With r2SCAN meta-GGA, we obtain for Mg in the Au matrix (T = 900 K) a grain boundary segregation free energy of -0.176 eV, a most negative segregation energy of -0.086 eV and an excess volume per solute atom of -0.884 Å3.